First-principles data

Within evGW0@r2SCAN, 6H-PbI2 is found to have a calculated smallest direct gap of 3.415 eV. In the lab, PbI2 (hexagonal, P-3m1) shows a band gap of 2.32 eV (298 K).

rhombohedral Ba3SiS4O (No. 160) (on the lattice of Ba3GeS4O) was studied in DFT-PBEsol, where its calculated smallest direct gap equals 2.815 eV.

Within SG4, monoclinic ScCuSnS3 (No. 11) is found to have a calculated smallest direct gap of 1.118 eV.

Within PBEsol+SOC, rhombohedral KLaS2 (No. 166) (+1.5% uniaxial strain along [1-100]) is found to have a calculated smallest direct gap of 2.740 eV.

tetragonal CdPb4SSe4 (No. 119) was studied in vdW-DF-cx, where its calculated smallest direct gap equals 0.693 eV.

Within r2SCAN+D4, spinel Mg2SiO4 (+1% biaxial strain in the (110) plane) is found to have a calculated smallest direct gap of 5.851 eV. Measurements on unstrained Mg2SiO4 (forsterite, Pnma) find an optical gap of 7.5 eV (single crystal, onset of absorption, possibly excitonic, band gap may be higher, optical transmission).

Ra2ZrSnO6 (Fm-3m) (+1% biaxial strain in the (001) plane) was studied in MN15-L, where its calculated smallest direct gap equals 4.910 eV.

Within GLLB-SC, orthorhombic BaCaCdAs2 (No. 36) is found to have a calculated smallest direct gap of 1.558 eV.

Within evGW0@r2SCAN, tetragonal ordered PbS0.4Se0.6 (No. 139) (-1.5% biaxial strain in the (001) plane) is found to have a calculated smallest direct gap of 0.621 eV.

monoclinic ordered AgTe0.5S1.5 (No. 9) was studied in hybrid DFT (HSE06), where its calculated smallest direct gap equals 1.867 eV.

Within DFT (r2SCAN), trigonal GeZr2C3 (No. 156) is found to have a calculated smallest direct gap of 1.052 eV.

Within r2SCAN0, hexagonal InGa2P3 (No. 186) is found to have a calculated smallest direct gap of 2.605 eV.

Within DFT-PBEsol, monoclinic ZnN6 (No. 5) is found to have a calculated smallest direct gap of 3.526 eV.

Within DFT (r2SCAN), tetragonal ordered Mg0.5Zn0.5Se (No. 115) (+1.5% biaxial strain in the (001) plane) is found to have a calculated smallest direct gap of 2.316 eV.

Within hybrid DFT (HSE06), monoclinic SrIn2I4 (No. 12) (-2.4% biaxial strain in the (010) plane) is found to have a calculated smallest direct gap of 2.922 eV.

Within HSE06+D3, Ca2AsPS6 (R3) (+1% biaxial strain in the (0001) plane) is found to have a calculated smallest direct gap of 3.538 eV, an energy relative to the unstrained cell of 1.060 meV/atom and a mean in-plane stress, positive in tension of 0.766 GPa.

OsSi4Sb4 (P1) was studied in PBE0+SOC, where its calculated smallest direct gap equals 2.142 eV.

Cd3HgTe4 (R3m) (at 0.5 GPa) was studied in HSE12, where its calculated smallest direct gap equals 1.225 eV. Experiment gives Cd0.75Hg0.25Te (alloy, F-43m) an optical gap of 1.15 eV (film, electrodeposited as x = 0.72, annealed at 300 C with Hg loss, optical absorption).

Within DD-RSH-CAM, tetragonal ordered Ga0.2Al0.8P (No. 82) is found to have a calculated smallest direct gap of 2.843 eV.

trigonal HfTiSe2Te2 (No. 156) (on the lattice of HfZrSe2Te2) was studied in hybrid DFT (HSE06), where its calculated smallest direct gap equals 0.400 eV.

Within hybrid DFT (HSE06), rhombohedral Ba2LaBiO6 (No. 148) is found to have a calculated smallest direct gap of 3.816 eV. Experimentally, Ba2LaBiO6 (monoclinic double perovskite, C2/m) has an optical gap of 1.77 eV (powder, diffuse reflectance).

antifluorite Mg2C (-1.5% biaxial strain in the (001) plane) was studied in hybrid DFT (HSE06), where its calculated smallest direct gap equals 2.559 eV, its energy relative to the unstrained cell equals 5.765 meV/atom and its mean in-plane stress, positive in tension equals -4.806 GPa.

Within hybrid DFT (HSE06), rhombohedral Pb4SSeTe2 (No. 160) is found to have a calculated smallest direct gap of 0.979 eV.

Within r2SCAN+D3(BJ), trigonal AcHgO6I (No. 149) is found to have a calculated smallest direct gap of 2.172 eV.